zincblende InP (F-43m, cubic), migration of the Be_In–Vac_In pair, path: the lowest for long-range travel, charge -4
functional: DFT-HSE06
remark: the pair may not be bound
migration barrier: 2.16 eV

TaSi2 (P6_222, hexagonal), vacancy-mediated migration of bismuth, substitutional on the Si site, paired with V_Si
functional: PBEsol on r²SCAN geometries
remark: not checked against measurements; activation energies built on it missed their lab check
migration barrier (along [001]): 1.49 eV
upper bound on the migration barrier (in all three dimensions): 1.54 eV
top of the highest hop in which the guest moves (above the lowest guest-vacancy pair): 0.57 eV

AuAl2 (Fm-3m, cubic), vacancy-mediated migration of cobalt, substitutional on the Al site, paired with V_Al
functional: optB86b-vdW on r²SCAN geometries
remark: not checked against measurements; activation energies built on it missed their lab check
migration barrier (in all three dimensions): 1.23 eV
top of the highest hop in which the guest moves (above the lowest guest-vacancy pair): 1.23 eV

ZrC (Fm-3m), Pd migration by the vacancy mechanism, on C's site, paired with a vacancy of C
functional: PBEsol on r²SCAN geometries
remark: not checked against measurements; activation energies built on it missed their lab check
migration barrier (in all three dimensions): 3.05 eV
top of the highest hop in which the guest moves (above the lowest guest-vacancy pair): 1.61 eV

diffusion of the pair of substitutional Zn and a vacancy on Si sites along the (011) twin boundary in C54 TiSi2, axes ordered a < b < c
functional: DFT-PBEsol
remark: not checked against measurements
migration barrier (along [100]): 0.93 eV
migration barrier (along [01-1]): 0.95 eV
migration barrier in the easiest direction minus the bulk's: 0.01 eV
migration barrier in the easiest direction minus the bulk's, plus the segregation energy: -0.53 eV

W (Im-3m), Os migration by the vacancy mechanism, on W's site, paired with a vacancy of W
functional: PBEsol on r²SCAN geometries
remark: not checked against measurements
migration barrier (in all three dimensions): 1.63 eV
top of the highest hop in which the guest moves (above the lowest guest-vacancy pair): 1.46 eV
solute-vacancy binding energy (positive if they attract): 0.50 eV

Ni2Al3 (P-3m1), Zr migration by the vacancy mechanism, on Al's site, paired with a vacancy of Al
functional: PBEsol on r²SCAN geometries
remark: not checked against measurements; an upper bound; activation energies built on it missed their lab check
migration barrier (within the (001) plane): 1.46 eV
upper bound on the migration barrier (in all three dimensions): 1.81 eV
top of the highest hop in which the guest moves (above the lowest guest-vacancy pair): 0.51 eV

diffusion of the pair of substitutional As and a vacancy on Si sites in bulk fluorite NiSi2
functional: DFT-r2SCAN
remark: not checked against measurements
migration barrier: 1.48 eV

diffusion of the pair of substitutional Ni and a vacancy on Al sites in bulk CsCl-type IrAl
functional: DFT-PBEsol
remark: not checked against measurements
migration barrier: 3.02 eV

TaN (P-62m, hexagonal), vacancy-mediated migration of cadmium, substitutional on the Ta site, paired with V_Ta
functional: RPBE on r²SCAN geometries
remark: not checked against measurements; activation energies built on it missed their lab check
migration barrier (within the (001) plane): 4.21 eV
upper bound on the migration barrier (in all three dimensions): 4.48 eV
top of the highest hop in which the guest moves (above the lowest guest-vacancy pair): 0.74 eV

diffusion of the Mo self-interstitial along the (103)[010] symmetric tilt grain boundary in C11b MoSi2
functional: DFT-PBEsol
remark: not checked against measurements
migration barrier (along [010]): 1.54 eV
migration barrier (along [-301]): 3.36 eV
migration barrier in the easiest direction minus the bulk's: 0.31 eV
migration barrier in the easiest direction minus the bulk's, plus the segregation energy: -1.86 eV

Ti2AlN (P63/mmc), Re migration by the vacancy mechanism, on Al's site, paired with a vacancy of Al
functional: DFT-r2SCAN
remark: not checked against measurements; activation energies built on it missed their lab check
migration barrier (within the (001) plane): 1.24 eV
top of the highest hop in which the guest moves (above the lowest guest-vacancy pair): 1.24 eV

tetragonal GeO2, interstitial silver (Ag_i) diffusion, path: the lowest for long-range travel along one line, charge +1
functional: DFT-PBEsol
remark: not checked against measurements
migration barrier: 0.19 eV

Ti2AlC (P6_3/mmc, hexagonal), vacancy-mediated migration of niobium, substitutional on the Al site, paired with V_Al
functional: PBEsol on r²SCAN geometries
remark: not checked against measurements; an upper bound; activation energies built on it missed their lab check
migration barrier (within the (001) plane): 0.65 eV
top of the highest hop in which the guest moves (above the lowest guest-vacancy pair): 0.60 eV

MoC (P-6m2, hexagonal), vacancy-mediated migration of chromium, substitutional on the Mo site, paired with V_Mo
functional: optB86b-vdW on r²SCAN geometries
remark: not checked against measurements; activation energies built on it missed their lab check
migration barrier (within the (001) plane): 3.09 eV
upper bound on the migration barrier (in all three dimensions): 3.40 eV
top of the highest hop in which the guest moves (above the lowest guest-vacancy pair): 2.76 eV

HfC (Fm-3m, cubic), interstitial platinum (Pt_i) diffusion
functional: RPBE on r²SCAN geometries
remark: not checked against measurements
migration barrier (in all three dimensions): 2.56 eV
solution energy at the highest saddle (against bulk Pt): 9.22 eV
energy of the true interstitial above the lowest form, where it takes a host atom's site: 2.09 eV
migration barrier as a true interstitial, never resting on a host atom's site: 0.47 eV

Ta (Im-3m, cubic), vacancy-mediated migration of cadmium, substitutional on the Ta site, paired with V_Ta
functional: DFT-r2SCAN
remark: not checked against measurements
migration barrier (in all three dimensions): 0.98 eV
top of the highest hop in which the guest moves (above the lowest guest-vacancy pair): 0.91 eV
solute-vacancy binding energy (positive if they attract): 0.28 eV

diffusion of the Ti vacancy along the Σ11 (113)[1-10] symmetric tilt grain boundary in rock-salt TiN
functional: DFT-r2SCAN
remark: not checked against measurements; not relaxed in its magnetic state
migration barrier (along [1-10]): 1.29 eV
migration barrier in the easiest direction minus the bulk's: -2.58 eV
migration barrier in the easiest direction minus the bulk's, plus the segregation energy: -2.98 eV

W2C (P-31m, trigonal), interstitial lithium (Li_i) diffusion
functional: PBEsol on r²SCAN geometries
remark: not checked against measurements
migration barrier (within the (001) plane): 1.85 eV
migration barrier (in all three dimensions): 2.09 eV
solution energy at the highest saddle (against bulk Li): 4.57 eV

ZrSi2 (Cmcm, orthorhombic), vacancy-mediated migration of copper, replacing Zr, paired with a vacancy on the Zr sublattice, axis lengths c < a < b
functional: optB86b-vdW on r²SCAN geometries
remark: not checked against measurements; activation energies built on it missed their lab check
migration barrier (along [100]): 3.16 eV
upper bound on the migration barrier (within the (010) plane): 3.49 eV
upper bound on the migration barrier (in all three dimensions): 5.35 eV
top of the highest hop in which the guest moves (above the lowest guest-vacancy pair): 3.16 eV

MoN (Pnma, orthorhombic), interstitial tin (Sn_i) diffusion, lattice constants b < c < a
functional: optB86b-vdW on r²SCAN geometries
remark: not checked against measurements; the perfect host can distort, which makes this less sure
migration barrier (along [010]): 2.92 eV
migration barrier (in all three dimensions): 3.39 eV
solution energy at the highest saddle (against bulk Sn): 13.82 eV